Simulation summary

Cd2BeO3 in Cmc21
functional: hybrid DFT (HSE06)
theoretical band gap: 2.20 eV

Nb2S3 in P2_1/m
functional: DFT (r2SCAN)
remark: the magnetic order is undecided
largest atomic moment: 0.09 μB
magnetisation: 0.02 T
size of the spin polarisation at Fermi level: 34 %
lead of parallel spins over the best other order: 1 meV per magnetic atom

AlZnAgO3 in P2_1
functional: DFT (r2SCAN)
volume: 12.3 Å³/atom

FeWSi2 in P2_1
functional: DFT (r2SCAN)
largest atomic moment: 1.89 μB
magnetisation: 0.00 T
size of the spin polarisation at Fermi level: 0.00 %
lead of parallel spins over the best other order: -22 meV per magnetic atom

IrLuO4 in P2/c
functional: DFT (r2SCAN)
magnetic moment: 0.00 μB/atom

Al4As2Se3 in Cc
functional: DFT (r2SCAN)
volume: 24.3 Å³/atom

ZnHfSi2 in P2/m
functional: DFT (r2SCAN)
formation energy: -0.40 eV/atom

LiBe4N3 in P21
functional: hybrid DFT (HSE06)
theoretical least direct gap: 5.31 eV

TaRuAs in Pnma, (100) surface
functional: DFT (r2SCAN)
surface energy: 1.51 J/m2

Heusler AlTiFe2
functional: DFT (PBEsol)
volume: 11.9 Å³/atom

Nb4Fe2O13 in C2/m
functional: hybrid DFT (HSE06)
magnetic moment: 0.00 μB/atom

Ga2SnVO4 in C2/m
functional: r²SCAN+U+rVV10
density: 6.28 g/cm³
energy above competing phases: 112 meV/atom
states at Fermi level: 0.13 per eV per atom

SnGe in Pnnm
functional: DFT (r2SCAN)
magnetic moment: 0.00 μB/atom

Hg4SiO4 in P-42_1c
functional: r²SCAN+rVV10
formation energy: -1.17 eV/atom

HfY2CaSe6 in C2/c
functional: DFT (r2SCAN)
formation energy: -2.02 eV/atom

Lu2Ge2O7 (lutetium digermanate) in P4_12_12
functional: DFT (r2SCAN)
formation energy: -2.80 eV/atom

PdFeBi2O6 in Pc
functional: r²SCAN+U+rVV10
formation energy: -1.19 eV/atom

Ca2SrO3 in P-3m1
functional: the RPA on formation and cohesion (on r²SCAN's orbitals)
formation energy by the RPA: -3.15 eV per atom
cohesive energy by the RPA: 5.15 eV per atom

In5ScO4 in P2/m
functional: DFT (r2SCAN)
formation energy: -1.60 eV/atom

In4Ba6NOClF24 in Pm, start: r²SCAN
functional: GW (G0W0 from r²SCAN)
theoretical band gap: 3.97 eV

InTiN2 in P3
functional: DFT (r2SCAN)
volume: 12.9 Å³/atom

Co2Mn3Ge5 in Pmmm
functional: DFT (r2SCAN)
magnetic moment: 0.00 μB/atom

InBiS2 in P2_1/m, (101) facet
functional: r²SCAN+rVV10
surface energy: 0.44 J/m2

VMnMg2O4 in Pmma
functional: r²SCAN+U
lead of parallel spins over the best other order: -150 meV per magnetic atom